crystal & symmetry & method & remark & result \\
\hline
beta-hafnium tetrafluoride & - & rev-vdW-DF2 & not checked against measurements; has imaginary modes & harmonic formation enthalpy at 298 K relative to solid Hf and gaseous F2 at 1 bar -3.831 eV per atom \\
NbP & I41md & optB88-vdW//rev-vdW-DF2 & not checked against measurements & enthalpy of formation at 298 K from solid Nb and black phosphorus (harmonic approximation) -1.002 eV per atom \\
B82-Zr2Al & P6_3/mmc & r2SCAN+rVV10//rev-vdW-DF2 & - & Δ_fH at T = 298 K within the harmonic approximation -0.404 eV per atom \\
HfBr3 (hafnium tribromide) & P6_3/mcm & r2SCAN+rVV10//rev-vdW-DF2 & not checked against measurements; has imaginary modes; open d shells are described poorly without a U & harmonic formation enthalpy at 298 K relative to solid Hf and gaseous Br2 at 1 bar -1.701 eV per atom \\
CoF2 & P42/mnm & rev-vdW-DF2 & not checked against measurements; open d shells are described poorly without a U & harmonic formation enthalpy at 298 K relative to solid Co and gaseous F2 at 1 bar -1.773 eV per atom \\
RhF3 & R-3c & rev-vdW-DF2 & not checked against measurements & harmonic formation enthalpy at 298 K relative to solid Rh and gaseous F2 at 1 bar -1.588 eV per atom \\
WC-type ruthenium monoboride & - & optB88-vdW//rev-vdW-DF2 & not checked against measurements & Δ_fH at T = 298 K within the harmonic approximation -0.303 eV per atom \\
V2P (divanadium phosphide) & Pnma & RPBE//rev-vdW-DF2 & not checked against measurements & enthalpy of formation at 298 K from solid V and black phosphorus (harmonic approximation) -0.782 eV per atom \\
MgZn2-type HfAl2 & - & rev-vdW-DF2 & - & Δ_fH at T = 298 K within the harmonic approximation -0.435 eV per atom \\
tetragonal Nb4N3 & - & r2SCAN+rVV10//rev-vdW-DF2 & not checked against measurements & harmonic formation enthalpy at 298 K relative to solid Nb and gaseous N2 at 1 bar -1.201 eV per atom \\
Mo5Al22 & Fdd2 & r2SCAN+rVV10//rev-vdW-DF2 & - & Δ_fH at T = 298 K within the harmonic approximation -0.272 eV per atom \\
Zr2Zn & I4/mmm & RPBE//rev-vdW-DF2 & not checked against measurements; has imaginary modes & Δ_fH at T = 298 K within the harmonic approximation -0.173 eV per atom \\